DFT results

HgOsBr6 (C2/c) | hybrid DFT (HSE06) | computed band-gap energy 1.77 eV
InGa14Sn (Amm2) | DFT (r2SCAN) | maximum ρλ over the transport axes 14.3 ×10⁻¹⁶ Ω m²